{"compound": "KAu(IO3)4", "space_group": "No. 1", "method": "r²SCAN", "mean phonon frequency (K) [cm-1]": 121, "mean phonon frequency (Au) [cm-1]": 152, "mean phonon frequency (I) [cm-1]": 188, "mean phonon frequency (O) [cm-1]": 412}
{"compound": "Ba2Mg2B2TeO10", "space_group": "No. 64", "method": "r²SCAN", "rms displacement at 298 K (O, a) [Å]": 0.110, "rms displacement at 298 K (O, b) [Å]": 0.088, "rms displacement at 298 K (O, c) [Å]": 0.075}
{"compound": "CaCl2-type CaBr2", "method": "r2SCAN and r2SCAN+rVV10", "static dielectric constant": 6.7}
{"compound": "La2AuP2O", "space_group": "C2/m", "method": "r2SCAN + SOC", "remark": "The undoped crystal's own electrons and holes change the coefficient by 10 μV/K or more up to 10¹⁹ per cm³ at 300 K, up to 10²⁰ at 600 K and up to 10²⁰ at 900 K, and the second set's often at heavier doping and lower temperature too. Those values, of which some even have their sign reversed, hang on the gap, and on giving electrons and holes the same relaxation time. r2SCAN usually makes a gap too narrow. HSE06 gives these bands a gap of 0.18 eV", "undoped conductivity over relaxation time (300 K) [×10¹⁸ per Ω m s]": 2.0, "undoped conductivity over relaxation time (600 K) [×10¹⁸ per Ω m s]": 5.9, "undoped conductivity over relaxation time (900 K) [×10¹⁸ per Ω m s]": 10}